Calculated properties

monoclinic PaSn2Br8 (protactinium tin bromide) (C2/m) / r2SCAN+rVV10 / formation energy -1.16 eV atom⁻¹
monoclinic GaNbP2O12S (Cc) / r²SCAN / formation energy -2.22 eV atom⁻¹
orthorhombic RbMgFeF6 (rubidium magnesium iron fluoride) (Imma) / r2SCAN+U / formation energy -3.17 eV atom⁻¹
Mg2Ir5AlSi2 (P4/mbm) / r²SCAN / formation energy -0.67 eV atom⁻¹